First-principles data

monoclinic Bi3SbS2Te4 (Pm) was studied in PET-OMAD-S+D3(BJ) (machine-learned potential), where its Hill-averaged shear modulus G_H equals 21.88 GPa, its Hill Young's modulus E_H equals 56.38 GPa and its Poisson's ratio (Voigt–Reuss–Hill average) equals 0.288. Within LAK, the neutral point defect H_i in cubic Sc6Al2N (Fm-3m) (relative to the pure elements, supercell of 36 atoms) (remark: doubtful: it includes the strain energy of another functional's geometry) is found to have a formation energy of -0.60 eV.